First-principles data

With PBEsol on HSE06 geometries, we obtain for Zn_Ga–V_P in 3C-GaP (charge +1, spin 1/2, about C3v symmetry, nucleus: Zn with 3 P at 2.30 Å, part of the defect, 4.32 Å from the atom with the most spin) (remark: this charge is never the stable one; the isotropic part lacks core polarization) a ⁶⁷Zn Fermi contact parameter a of 3.59 MHz and a Zn-67 anisotropic HFCC A_dip (A∥ = A_iso + 2A_dip) of 1.22 MHz.
Calculations on the reaction Ru(acac)3(g) + 11/6 Al(CH3)3(g) → Ru(s) + 11/6 Al(acac)(CH3)2(g) + 2/3 CH3CHO(g) + 11/4 C2H4(g) + 5/6 CO2(g) (acac: acetylacetonate) with ωB97M(2) with measured sublimation enthalpies (remark: the same calculation in ωB97M-V missed its lab check) yield a ΔrH(298 K) of -2.66 eV.
Calculations on a struck S lattice atom in MoS2 (2H stacking, PKA with 3 bonded Mo, 150-atom cell, 0 K, lattice from r2SCAN+rVV10, launched along [-0.11 -0.89 1 -0.55] (104° from a bonded neighbour), path 1.1 Å from the S atom 4.7 Å in front, one trajectory with 14.3 eV recoil energy) with r2SCAN molecular dynamics yield an E_kin of the PKA at 443.9 fs of 0.65 eV.
With hybrid DFT (HSE06), we obtain for a Ga_Si center in 3C-SiC (F-43m, no. 216) (3C polytype, charge 0, spin 1/2, about C3v symmetry, nucleus: Si with 4 C at 1.86 to 1.90 Å, 1.86 Å from the atom with the most spin, mean of 3 alike) a net spin within the atom's Voronoi cell of 0.003 electrons, a spin-up minus spin-down s occupation in the atom's PAW sphere of -0.002 electrons, a p-projected spin magnetization within the atom's PAW sphere of -0.003 electrons and an atomic d spin population ρd (PAW sphere) of 0.008 electrons.
With r2SCAN+rVV10, we obtain for Ti-doped polar orthorhombic ZrO2 (Pca2₁) with Ti on 12.5% of cation sites ((111) layer under equibiaxial strain of -2%, one Zr28Ti4O64 special quasi-random cell, domain-wall-free polarization reversal through the tetragonal phase) (remark: the tetragonal structure is distorted) an average anion displacement during polarization switching, measured against the cations of 0.595 Å and an effective charge per anion over the polarisation reversal path of -1.99 e.
With PBEsol on HSE06 geometries, we obtain for Cl on O's site next to Ta on Zr's site in monoclinic ZrO2 (P21/c) (charge +1, spin 1/2, on the O site with 3 Zr at a mean 2.09 Å, about C1 symmetry, nucleus: Zr with 7 O at 2.04 to 2.25 Å, 3.34 Å from the atom with the most spin) (remark: hardly checked against measurements for such a metal; the isotropic part is numerically unsure by about 3 MHz; the isotropic part lacks core polarization) an isotropic component of the ⁹¹Zr hyperfine tensor of -12.2 MHz.
With r2SCAN on HSE06 geometries, we obtain for Ag on Zn's site next to Sn on Zn's site in wurtzite ZnO (P63mc) (charge +2, spin 1/2, about C1 symmetry, nucleus: Sn with 5 O at 1.96 to 2.15 Å, part of the defect, 3.24 Å from the atom with the most spin) (remark: the isotropic part lacks core polarization) a ¹¹⁹Sn isotropic hyperfine parameter of 34.2 MHz and an axial component b of the tin-119 hyperfine tensor (A∥ = A_iso + 2b) of 0.66 MHz.
With optB88-vdW//rev-vdW-DF2, we obtain for atomic carbon bound to Mo(110) in the presence of 2.3 preadsorbed acac ligands per nm² (1.75 nm² cell, acac: acetylacetonate) (remark: the same calculation in rev-vdW-DF2 missed its lab check on clean surfaces; the layer has a lower arrangement that the search missed; the clean surface's cell may differ in width) a ΔE_ads relative to the clean surface (positive = weaker adsorption) of -0.13 eV.
With DFT (r2SCAN), we obtain for interstitial Ta in Al7BN8 (Cm) (an ordered alloy) (remark: the guest may have taken a host atom's site) a Ta–N nearest-neighbour bond length for charge +3 of 1.95 Å and a Ta–N nearest-neighbour bond length for charge +2 of 2.05 Å.
With DFT (r2SCAN), we obtain for B on Si's site next to P on Si's site in Si2N2O (Cmc21) (in its lowest form at each charge) (remark: the supercell may bias an open shell's anisotropy; not checked against measurements) a lowest principal elastic dipole moment at charge +1 and EF = Ev (positive sign: defect expands the lattice) of -18.3 eV, a P2 (principal elastic dipole components ordered P1 ≤ P2 ≤ P3, positive = expansive), q = +1, EF = E_VBM of -14.4 eV and a highest elastic dipole principal value for the defect with charge +1, Fermi level at the top of the valence band (expansion positive) of -12.3 eV.
With hybrid DFT (HSE06), we obtain for Ta on Hf's site next to interstitial N in monoclinic HfO2 (P21/c) (charge +1, spin 1/2, about C1 symmetry, nucleus: O with 2 Hf at 2.07 Å and 1 Ta at 2.09 Å, 2.61 Å from the atom with the most spin) (remark: this charge is never the stable one) a ¹⁷O HFC principal value Aii (lowest in magnitude) of -3.28 MHz, an intermediate-magnitude principal value of the ¹⁷O hyperfine tensor of -3.40 MHz, a largest-magnitude principal value of the ¹⁷O hyperfine tensor of -16.9 MHz and a core correction A1c to the ¹⁷O Fermi-contact hyperfine coupling of 3.49 MHz.
Calculations on the removal of one surface atom as ZrI(g) on initially unpassivated ZrN(100) with iodine adsorbed to an areal density of 9.5 atoms/nm² (0.84 nm^2 surface supercell) with rev-vdW-DF2//r2SCAN+rVV10 (remark: not checked against measurements; an upper bound) yield an E_removal (easiest site found, any ligands from the surface) of 7.58 eV.
Calculations on a B_i center in cubic BN (N↑ − N↓ equivalent to 1 μB at q = +2 and 0 μB at q = +1) with hybrid DFT (HSE06) (remark: one charge is never the lowest (negative U); one vibration describes it poorly; such barriers missed their lab check, and real ones can be far lower) yield a classical barrier to hole trapping by the defect in charge state +1, from configuration-coordinate curves of 0.00 eV.
Calculations on InGaZnO4 (R3m) with Ta on 11.1% of the Ga sites (1.4×10²¹ cm⁻³) (crystal with Ga and Zn in separate layers, periodic array of neutral dopants, at the undoped r2SCAN lattice, site symmetry m, no spin-orbit coupling) with TASK on r2SCAN geometries (remark: the same calculation in HSE06 missed its lab check; another form is close in energy, and other methods may prefer it) yield a theoretical doping-induced band gap change between the host-like band edges of 0.023 eV.
Calculations on the 108 O atoms in amorphous ternary oxide containing indium and gallium in a mole ratio of 1 to 1 (pristine structure from quench run 7) with DFT (r2SCAN) (remark: not checked against measurements; a learned potential made the glass) yield a standard deviation of per-atom O 1s binding-energy shifts in the initial-state approximation of 0.37 eV, a lowest O 1s core-electron binding energy (CEBE) shift from the site average in the initial-state picture of -0.90 eV and a maximum initial-state O 1s binding-energy shift relative to the mean over these atoms of 1.08 eV.
With PBEsol on r2SCAN+rVV10 geometries, we obtain for an unsupported ultrathin film of rutile-phase TiO2 (P42/mnm) consisting of 6 cation planes parallel to (110) (2×1 supercell, non-passivated, 2 Al_Ti and 1 V_O in each 38 Å² cell, dopants placed in the interior (middle) layers) (remark: not checked against measurements) a solution energy (taking up corundum and giving off rutile TiO2) of 0.910 eV per Al and an absolute change in vacuum-level offset upon doping of 0.34 eV.